Simulation summary

- Pb2SnZnS4 (space group Pm, #6): optB88-vdW formation energy from the elements -0.71 eV/atom
- Ti6In2N (space group Fm-3m, #225): rev-vdW-DF2 formation energy from the elements -0.60 eV/atom
- Mg2ZnBN3 (space group P63/mmc, #194): DFT-PBEsol formation energy from the elements -0.76 eV/atom
- TiPtTe4 (space group P-3m1, #164): r2SCAN+rVV10 formation energy from the elements -0.62 eV/atom
- In2Al (space group C2/m, #12): DFT-r2SCAN formation energy from the elements 0.15 eV/atom
- As2ZrO5 (space group Cmc21): SevenNet-0 (machine-learned potential) formation energy from the elements -1.95 eV/atom
- NbMoN (space group Pmn21): DFT (LDA) (remark: doubtful: it includes the strain energy of another functional's geometry) formation energy from the elements -0.87 eV/atom
- Sr3CaS4 (space group Cmmm): SCAN+rVV10 formation energy from the elements -2.51 eV/atom